Simulation summary

- P substituting for Cu at the Σ5 (310)[001] symmetric tilt grain boundary in fcc Cu, one P atom per 0.20 nm² of boundary, pulled along its normal at 0 K with the lateral lattice held, 40-site bicrystal 3.6 Å across at its narrowest with boundaries 12 Å apart, strain counted from the clean bicrystal's length, tension positive: RPBE normal stress σn (ε = 12%) 6.7 GPa, normal stress σn (ε = 15%) 6.2 GPa